Calculated properties

Task: estimate the PBEsol result for TiTaC₂ (R3̄m, No. 166) (under +5.4% shear between [112̄0] and [0001]).
Answer: density of states within about 0.2 eV of the Fermi energy 0.298 states/eV per atom, mean Fermi speed 6.666 10⁵ m/s, E_strain 22.59 meV/atom and tangential stress 13.00 GPa

Q: What does PBEsol give for Si₃Ge₂Sn (P3m1, No. 156) (+1% [0001] uniaxial strain, lateral dimensions fixed)?
A: The density of states within about 0.2 eV of the Fermi energy is 0.088 states/eV per atom.

Task: estimate the LDA result for ZnGeN₂ (P6̄m2, No. 187) (lattice parameters set to ZnSiN₂ values) (remark: doubtful).
Answer: density of states within about 0.2 eV of the Fermi energy 0.273 states/eV per atom

Q: What does PBEsol give for TiAl₂ (Cmmm, No. 65)?
A: The density of states within about 0.2 eV of the Fermi energy is 0.436 states/eV per atom.

Task: estimate the r2SCAN+rVV10 result for PtNiGe (I4̄m2, No. 119).
Answer: density of states within about 0.2 eV of the Fermi energy 0.298 states/eV per atom and mean Fermi speed 8.872 10⁵ m/s

Q: What does optB86b-vdW give for VPb₂ (P6₂22, No. 180)?
A: The density of states within about 0.2 eV of the Fermi energy is 0.761 states/eV per atom, the electron spin polarization in an energy window around E_F is 13.09 % and the largest atomic spin magnetic moment is 1.168 μB.

Task: estimate the PBE result for WTa2 (P-3m1).
Answer: density of states within about 0.2 eV of the Fermi energy 0.983 states/eV per atom

Task: estimate the PBEsol result for HfTi₂NiSi₄ (Pm, No. 6).
Answer: density of states within about 0.2 eV of the Fermi energy 0.579 states/eV per atom